Within PBEsol, a (10$\bar{1}$0)-cut slab of In$_3$PtSn$_2$Y$_3$ (around 13 Å in thickness, indices relative to the ordered structure's axes, outermost Sn exchanged for Si) is found to have a work function φ of 3.3 eV.
The (100) surface of Pd$_2$Ta (#71) (7.1 Å thick) was studied in rev-vdW-DF2, where its work function φ equals 4.6 eV.
Within r²SCAN+SOC, the (101) surface of Ga$_4$PdSc$_5$ (#123) (13.0 Å thick) is found to have a work function φ of 3.7 eV.
Within BEEF-vdW, the (100) surface of Fe$_2$NiPt (#139) (5.5 Å thick) is found to have a work function φ of 4.9 eV.